Calculated properties

We ran GGA-PBE on Zn5Ag5Sr2 [#183] (+1% equibiaxial strain in (0001)) and found that its cell length a is 5.796 Å, its unit-cell parameter c is 8.668 Å, its volumetric mass density is 6.858 g/cm³, its mean nearest-neighbour distance is 2.789 Å, its shortest Sr nearest-neighbour distance is 3.347 Å and its longest center-to-vertex distance in the Sr coordination polyhedron is 3.674 Å.
When Tl2Cs2I3Cl3 [#160] (+1% equibiaxial strain in (0001)) is calculated with GGA-PBEsol, the cell length a is 8.379 Å, the unit-cell parameter c is 19.83 Å, the volumetric mass density is 4.799 g/cm³, the mean nearest-neighbour distance is 2.992 Å, the shortest I nearest-neighbour distance is 2.938 Å and the longest center-to-vertex distance in the I coordination polyhedron is 3.301 Å.